InP (space group F-43m), under a constant hydrostatic pressure of 8 GPa, in tension along [100], other stresses relaxed, stress and strain counted from the hydrostatic state by r²SCAN (remark: past the first instability in r2SCAN) => lateral strain in the [010] direction at 33.8% elongation -10.6 %, lateral strain in the [010] direction at 35% elongation -11.3 %
the gas-phase oxidative addition Ir(MeCp) + CH3OH → IrH(CH3O)(MeCp) by CCSD(T)//ωB97X-D3(BJ) (remark: the same calculation in ωB97M-V missed its lab check on transition metals' reaction enthalpies; strong spin-orbit coupling is left out) => ΔrH(298 K) -290.9 kJ mol⁻¹
hfac ligand transfer from BHOC(CF3)(CHC(CF3)(O))* to the Cu(111) surface to give BH*, hfac: hexafluoroacetylacetonate by RPBE//rev-vdW-DF2 => energy barrier for the surface reaction from the adsorbed initial state 0.38 eV
an isolated pair of neutral He and Sc atoms, lowest electronic state found, head-on collision, by centre-of-mass energy by scalar-relativistic LDA (remark: not checked against measurements) => minimum interatomic separation R_min in a collision at 1 eV 1.595 angstrom, minimum interatomic separation R_min in a collision at 3 eV 1.355 angstrom, minimum interatomic separation R_min in a collision at 10 eV 1.089 angstrom, minimum interatomic separation R_min in a collision at 30 eV 0.823 angstrom, minimum interatomic separation R_min in a collision at 100 eV 0.549 angstrom, minimum interatomic separation R_min in a collision at 300 eV 0.3657 angstrom
In-doped wurtzite GaN with In on 25% of cation sites, fully relaxed, one Ga36In12N48 SQS, uniform switching through the layered hexagonal (P6_3/mmc) structure by r2SCAN+rVV10 (remark: this method missed its lab check; real films switch at far lower fields) => intrinsic coercive field for forward switching, from the steepest slope of the energy path 37.2 MV/cm, Ec,int from the path's maximum slope, backward direction 36.8 MV/cm
aluminum substituting for tungsten at the (211) twin boundary in C11b WSi2, optimal segregation site, A = 0.85 nm² per solute atom by r²SCAN => nearest Si neighbour distance from the Al solute 2.56 angstrom, nearest W neighbour distance from the Al solute 2.92 angstrom, net atomic charge of the Al solute (Bader) 1.87 e, atomic volume of the Al solute (Voronoi) 15.7 Å³
β-Si3N4(0001) with 6.0 NH2 and 6.0 NH per nm², reaction N-Hf(NH2)(NEtMe)2* + NH3 → N-Hf(NH2)2(NEtMe)* + HNEtMe (co-reactant's ligand exchange; following N-H* + Hf(NEtMe)4 → N-Hf(NEtMe)3* + HNEtMe and then N-Hf(NEtMe)3* + NH3 → N-Hf(NH2)(NEtMe)2* + HNEtMe; the grafted Hf is bonded to one NH and one NH2 of the surface), 1.50 nm² cell by RPBE//r2SCAN+rVV10 (remark: not checked against measurements) => ΔE_ads before reaction (negative if bound) -0.06 eV, reaction energy with both reactants and products at infinite separation -0.51 eV, best-site reaction energy including product desorption, from separated reactants to separated products (best of the sites found) -0.24 eV, product-complex energy relative to the separated reactants (products adsorbed, not yet desorbed) 0.09 eV, desorption energy of the gas-phase product -0.60 eV
gas-phase dissociative electron attachment e⁻ + MeOCH2CH2OMe → CH3OCH2CH2 + OCH3⁻, parent molecule: 1,2-dimethoxyethane by PBE0-D3(BJ)//ωB97X-D3(BJ) (remark: not checked against measurements) => thermochemical threshold at 0 K 1.99 eV
HfO2 (orthorhombic, (100) orientation) on Al2O3 (amorphous), Hf atom (bonded to 7 O at 2.04 to 2.26 Å; 6.4 Å into the orthorhombic HfO2 from the interface) in a stack by HSE06 ΔSCF (remark: atoms' shifts narrowly missed their lab check; one small model of the interface; the frozen core made Hf's shifts 21% too large in test molecules) => Hf 4f binding energy shift with respect to the average peak position within the orthorhombic HfO2 -0.10 eV
amorphous HfO2 on amorphous InGaZnO4, Zn atom (bonded to 4 O at 1.96 to 2.04 Å; 1.9 Å from the defect's centre; 1.2 Å into the amorphous HfO2 from the interface) at an O vacancy with added 2 F (charge +2; 0.9 Å into the amorphous HfO2 from the interface) in a stack by r2SCAN ΔSCF on HSE06 geometries (remark: atoms' shifts narrowly missed their lab check; one small model of the interface; includes a wider rearrangement of the stack; atoms move off their sites; the band offset between the layers probably has the wrong sign) => Zn 2p chemical shift from the average binding energy in the bulk-like region of the amorphous InGaZnO4 in the absence of the defect 0.17 eV
neutral Al atom interacting with a neutral Tl atom in vacuum, lowest electronic state found, classical scattering, repulsive part of the potential, vs. center-of-mass energy by scalar-relativistic ωB97M-V (remark: not checked against measurements) => MTCS at 100 eV 4.14 Å², MTCS at 300 eV 2.55 Å², MTCS at 1000 eV 1.32 Å², MTCS at 3000 eV 0.659 Å²
gaseous RhMe(CO)2⁺, doublet, cation of: dicarbonyl(methyl)rhodium by ωB97X-D3(BJ) => zero-point vibrational energy 1.436 eV
gaseous TiOCl2⁺, doublet, cation of: dichlorooxotitanium by ωB97X-D3(BJ) => zero-point vibrational energy 0.157 eV
interstitial K in 42% H a-SiC:H, in charge state +1, EF = (E_VBM + E_CBM)/2, averaged over the most favourable site per cell by DD-PBE0 on r2SCAN geometries (remark: not checked against measurements; the glass is a bond-switching model; the glass settled further in some cells) => formation energy with μ_K set to the energy of an isolated K atom -1.12 eV
Bi2Ta3S6 (space group P6_3/mcm), r2SCAN-optimized geometry by r2SCAN + SOC => (ρ₀λ)_a, constant mean free path 35.0 ×10⁻¹⁶ Ω m², ρ₀λ product along c (constant mean free path approximation) 69.6 ×10⁻¹⁶ Ω m², ρ0λ from the directionally averaged conductivity in the constant-mean-free-path approximation 42.0 ×10⁻¹⁶ Ω m²
one Rh atom on freestanding graphene containing a 55-77 Stone-Wales defect, adsorption site, 72-atom periodic sheet by r2SCAN+rVV10 (remark: the atom heals the defect) => work function on the side with the atom 4.13 eV
fluorinated α-Al2O3(0001) (15.3 bridging F/nm²) after adsorption of 5.8 HF/nm², reaction HF(g) → HF(surface, split or whole), simulation cell with a 1.37 nm² cross-section parallel to the surface by r2SCAN+rVV10 (remark: not checked against measurements; a rebuilt layer, which a real surface needn't reach) => mean energy change of the reaction on going from zero to this coverage -0.73 eV, mean ΔE_rxn from 4.4 nm⁻² up to this coverage -0.90 eV
interstitial H near the a-Al2O3/a-In3GaZn2O8 interface, d = 3.3 Å from interface 2 into a-In3GaZn2O8, bonding: 1 O (q = +1), 1 In + 1 Zn (q = -1) by HISS (remark: one site in one model; one charge is only metastable; the glass itself may hold the carrier; the same calculation in HSE06 missed its lab check) => (+1/-1) charge transition level above the a-In3GaZn2O8 VBM 3.24 eV
t-Hf0.25Zr0.75O2:Gd (P42/nmc) with 12.5% Gd on the cation sublattice and 3.12% charge-compensating V_O on the O sublattice, fully relaxed, single Zr21Hf7Gd4O62 SQS by r2SCAN+rVV10 (remark: the tetragonal cell is distorted, and is tetragonal only on average) => cell volume divided by the number of cation sites 34.01 Å³
HfO2 (space group P42/nmc), In on Hf's site by DD-RSH-CAM (remark: this method missed its lab check) => (−/3−) charge transition level above the VBM 6.08 eV, (−/3−) charge transition level below the CBM 1.23 eV
H-transfer step from adsorbed RuHF4 to the Ru(0001) surface, RuHF4* → RuF4* + H* by harmonic transition-state theory on optB88-vdW//rev-vdW-DF2 (remark: the same calculation in rev-vdW-DF2 missed its lab check on barriers; further bonds break past the saddle) => log10(kf/s⁻¹) at 200 °C 11.9, log10(kf/s⁻¹) at 300 °C 12.2, log10(kf/s⁻¹) at 400 °C 12.4, log10(k_rev/s⁻¹) at 300 °C, per site at unit coverages 8.1
amorphous In-Ga-Zn oxide (In:Ga:Zn = 5:1:3), O atom (neighbours Zn at 2.01 Å (which has 4 O), In at 2.17 Å (6 O), Zn at 2.34 Å (5 O), In at 2.43 Å (6 O), In at 2.48 Å (6 O)), defect-free, quenched sample 2, rearranged to a lower form, 1 eV broadening, energy scale calibrated to ZnO's measured peak by LAK with a full core hole on r2SCAN geometries (remark: such values missed their lab check; a learned potential made the glass) => X-ray absorption onset E_onset at the O K edge (0.25 Mb criterion) 531.29 eV, intensity-weighted mean energy of the O K-edge absorption (528–548 eV) 537.95 eV, 1st peak energy in O K-XANES (of 3 peaks) 533.0 eV, photon energy of O K-edge absorption peak 2 of 3 537.3 eV, O K-edge XANES peak position (peak 3 of 3) 543.8 eV
AlN (10-10) surface, bare before adsorption, with 6.5 × 10¹⁴ H atoms/cm² adsorbed, reaction 1/2 H2(g) → H(surface), simulation cell with a 0.93 nm² cross-section parallel to the surface by RPBE//r2SCAN+rVV10 (remark: not checked against measurements) => mean energy change of the reaction on going from zero to this coverage -0.72 eV, mean ΔE_rxn from 4.3 nm⁻² up to this coverage -0.60 eV
the reaction Mo(N(CH3)2)3(NH)* → Mo(HN(CH3)2)(N(CH3)2)2N* on Mo/N-terminated β-Mo2N(001) by r2SCAN+rVV10//rev-vdW-DF2 (remark: the same calculation in rev-vdW-DF2 missed its lab check) => energy barrier for the surface reaction from the adsorbed initial state 1.39 eV
cubic yttrium(III) oxide (space group Ia-3), B_i defect by r²SCAN (remark: the spin is unsure; a lower state may be missing; this charge state isn't settled) => B site-projected magnetic moment inside the PAW augmentation sphere, defect charge 0 0.17 μ_B
water interstitial (H2O or 2 OH) in a-InGaZnO4 (low density, 5.24 g cm⁻³), at a site beside a void where it rests at charge 0 as two hydroxyls, with O bonded to Ga at 1.89 Å, In at 2.20 Å, and O bonded to Zn at 2.11 Å, Zn at 2.12 Å, In at 2.28 Å, Fermi level at the conduction band minimum, against water vapour by HSE06 (relaxed in HSE06) (remark: a learned potential made the glass; not checked against measurements, and a related check on crystals missed; without dispersion; one site in one model; includes a lasting rearrangement of the glass) => formation energy at charge 0 -1.24 eV
C (space group Fd-3m), H on C's site, in the growth that favours it most, with chemical potentials relative to the elements of -0.71 eV for H and 0.12 eV for C by r2SCAN with HSE06 band edges (remark: an unsure finite-size correction; not checked against measurements) => energy of formation for net charge -2 with the electron chemical potential at the VBM 13.14 eV, energy of formation for net charge -3 with the electron chemical potential at the VBM 18.80 eV
a-In2O3, O atom (bonded to 4 In at 2.09 to 2.29 Å), defect-free, melt-quenched sample 4 by HSE06 on r2SCAN geometries (remark: such values missed their lab check; a learned potential made the glass) => ¹⁷O quadrupole coupling constant (C_Q) 1.62 MHz
amorphous InGaZnO_x (In/Ga/Zn molar ratio 4/1/1), In atom (bonded to 6 O at 2.07 to 2.38 Å), defect-free, melt-quenched sample 4 by r2SCAN with semicore states (remark: such values missed their lab check, which had only other elements; a learned potential made the glass) => indium-115 quadrupolar coupling C_Q 262 MHz
Mn-doped orthorhombic Pbcn Hf0.5Zr0.5O2 with 3.12% of cation sites doped and charge-compensating O vacancies on 1.56% of O sites, fully relaxed, single Zr16Hf15MnO63 SQS by r2SCAN+rVV10 => CN_eff(Mn) 4.9, average bond length of Mn 2.097 angstrom, CN_eff(Hf) 5.7, average bond length of Hf 2.078 angstrom, CN_eff(Zr) 5.7, average bond length of Zr 2.092 angstrom
reaction CN* → C* + N* on Ni-terminated δ-Ni2Si(100) (axes b < a < c) by r2SCAN+rVV10//rev-vdW-DF2 (remark: the same calculation in rev-vdW-DF2 missed its lab check; the surface itself rearranges; a much lower path may exist) => energy barrier for the surface reaction from the adsorbed initial state 2.89 eV
electron-attachment-induced cleavage of vapor-phase WO2(OH)2 into neutral WO(OH)2 and the atomic oxygen anion by PBE0-D3(BJ)//ωB97X-D3(BJ) (remark: not checked against measurements) => thermochemical threshold at 0 K 5.64 eV